DFT results

crystal	case	theory	remark	Ru-O distance of the bond formed in the reaction, in the product geometry [angstrom]
OH-terminated wz-CoO(0001), 5.7 bridge-bonded OH per nm², a model for cobalt's native oxide	reaction Ru(PhEt)(Et-chd) → Ru(PhEt)* + Et-chd (Ru(PhEt)(Et-chd) = (1-ethyl-1,4-cyclohexadiene)(ethylbenzene)ruthenium), 1.40 nm² cell	r2SCAN+rVV10	-	2.10
(001)-oriented monoclinic HfO2 with an aminated surface of 3.8 NH2 bridges and 3.8 OH bridges per nm²	reaction O-H* + Ru(EtCp)2 → O-Ru(EtCp)* + EtCpH (Ru(EtCp)2 = bis(ethylcyclopentadienyl)ruthenium), 1.06 nm² cell	r2SCAN+rVV10	the slab has a lower form	2.09